Crystal & Symmetry & System & Functional & Remark & Result \\
\hline
NiAl by thermal atomic layer deposition, Ni(iPr-amd)2, AlCl3, H2 (ABC sequence), on Al-terminated NiAl(100) & - & doses: 10 Pa for 2 s then 100 Pa for 10 s then 100 Pa for 10 s, with 5 s purges, iPr-amd: N,N'-diisopropylacetamidinate & a mean-field microkinetic model on r2SCAN+rVV10//rev-vdW-DF2 (worse than guessing on published processes) & this model missed its lab check; the model has no sink for the precursor's carbon, so any that stays limits growth; no growth of NiAl, with solid C favoured; that may be false, as this functional puts deposition too far uphill & net Al gain per ALD cycle at a substrate temperature of 200 °C 0.00 atoms/nm²; net Ni gain per ALD cycle at a substrate temperature of 200 °C 0.00 atoms/nm² \\
antiparallel bilayer of MoGe2N4 sliding from AbBcBbA BaAcAaB to AbBcBbA CbBaBbC stacking & - & stacking notation starts at the bottom, capitals mark anions & r2SCAN+rVV10 & not checked against measurements & interlayer binding energy (in AbBcBbA BaAcAaB stacking) 30.10 meV/Å²; sliding barrier (out of AbBcBbA BaAcAaB stacking) 49.90 meV per unit cell; sliding barrier per area (out of AbBcBbA BaAcAaB stacking) 6.418 meV/Å²; sliding barrier (out of AbBcBbA CbBaBbC stacking) 1.87 meV per unit cell; peak interlayer shear stress (out of AbBcBbA BaAcAaB stacking) 1334 MPa \\
non-crystalline In–Ga–Zn oxide with [In]:[Ga]:[Zn] = 2:3:1 & - & metal with a share of the trapped electrons at interstitial H (charge -1; with two electrons trapped on metals) & LAK on r2SCAN geometries & such values missed their lab check; a learned potential made the glass; some sites may ionize in a larger cell; some sites aren't minima in HSE06; most sites include a lasting rearrangement of the glass; most sites are probably less stable than at charge +1 & magnitude of the ⁷¹Ga quadrupole coupling constant C_Q, averaged over 20 sites where the metal is Ga 24.0 MHz; ⁷¹Ga nuclear quadrupole coupling constant C_Q (smallest absolute value, 20 sites with Ga in that position) 11.4 MHz; largest magnitude of the ⁷¹Ga quadrupole coupling constant C_Q over 20 sites where the metal is Ga 39.2 MHz; SD (1σ) of absolute ⁷¹Ga C_Q values (20 Ga sites) 7.3 MHz \\
orthorhombic-phase (100) Hf$_{0.5}$Zr$_{0.5}$O$_2$ on top of a-SiO$_2$ & - & Zr atom (bonded to 6 O at 2.10 to 2.30 Å and 1 Cl at 2.42 Å; bonded to the added Cl; 1.7 Å into the orthorhombic Hf0.5Zr0.5O2 from the interface) at an O vacancy with added Cl (charge 0; spin moment 1 μB; 0.6 Å into the orthorhombic Hf0.5Zr0.5O2 from the interface) in a stack & hybrid DFT (HSE06) & one small model of the interface; the alloy is an ordered stand-in & q$_{IAO}$(Zr) in the ground state 1.21 e \\
adsorbate-free Co (0001) facet & - & C atom (bonded to H and 2 C, and to Co of the surface; one of 2 alike) of intact adsorbed RuCp2, surface coverage 1.19 nm⁻² & r2SCAN ΔSCF on r2SCAN+rVV10 geometries & not checked against measurements; partly dissociated, with a bond stretched by over 18%; at best metastable, as a reacted form is lower & C 1s core-level shift relative to C bonded to H, 2 C and Ru in gas-phase RuCp2 (adsorbate-free surface's work function added) -1.23 eV; initial-state part of the C 1s shift (relative to C bonded to H, 2 C and Ru in gaseous RuCp2, after adding the adsorbate-free surface's work function) 1.55 eV; final-state (screening) part of the C 1s shift (relative to C bonded to H, 2 C and Ru in gaseous RuCp2, after adding the adsorbate-free surface's work function) -2.78 eV \\
O-deficient orthorhombic Pca2_1 HfO$_2$ with uncompensated vacancies on 3.12% of the O sites & - & in-plane lattice fixed to that of the (001)-oriented polar phase under +2% biaxial strain, own lowest-energy orientation, Hf$_{32}$O$_{62}$ supercell & DFT (LDA) & not checked against measurements & computed bandgap energy (counting any defect levels) 1.21 eV \\
reaction Zr(CH3)(Cp)* → Zr(CH3)* + (Cp)* on Al-terminated D023-ZrAl3(110) & - & - & RPBE//rev-vdW-DF2 & - & barrier height from the adsorbed reactant to the transition state 2.32 eV \\
reactant complex of the gas-phase ligand exchange Rh(Me-amd)(CO)2 + AlCl3 → RhCl(CO)2 + Al(Me-amd)Cl2 & - & singlet; Me-amd: N,N'-dimethylacetamidinate & ωB97X-D3(BJ) & - & distance between the Al and N atoms that become bonded in the reaction 1.94 Å; bond order (Mayer) of the Al–N bond formed on going from reactants to products 0.62 \\
initially bare GaAs(110), after adsorbing 4.4 Br per nm² & - & removal of one surface atom as AsBr3(g), 1.35 nm² cell & HSE06//r2SCAN+rVV10 & not checked against measurements; a rebuilt layer, which a real surface needn't reach; an upper bound & minimum removal energy over the sites sampled, any ligands coming from the surface 5.88 eV \\
diamond (C) & - & Mg$_\text{C}$-H$_\text{i}$, μ$_{tot}$(q = 0) = 1 μB, μ$_{tot}$(q = -1) = 0 μB & DD-r2SCAN & - & trap level E$_t$ − E$_v$ (0/−) 2.18 eV; trap depth E$_c$ − E$_t$ (0/−) 3.41 eV \\
Ru & P63/mmc & free-standing 0.68 nm thick (11-20) film, 5 atomic layers, with 5 Cl atoms/nm² adsorbed in an ordered layer on the top face & DFT (r2SCAN) & this method missed its lab check on elements' work functions; magnetic here, unlike the bulk, perhaps spuriously & (Φ$_{top}$ + Φ$_{bottom}$)/2 4.90 eV \\
MgSiO$_3$ glass & - & reaction Mg-O + HCl → Mg-Cl + H-O of one molecule with one Mg-O bond, a 1.88-Å bond chosen so that the product is low in energy, with 4 O on the attacked Mg and 1 Si plus 2 Mg on the leaving O at 118° and 119° to the bond & PBE0-D3(BJ) on r2SCAN+rVV10 geometries & a learned potential made the glass; the molecule splits at another bond first; the attacked bond doesn't fully break & computed zone-center band gap of the reacted supercell 6.35 eV \\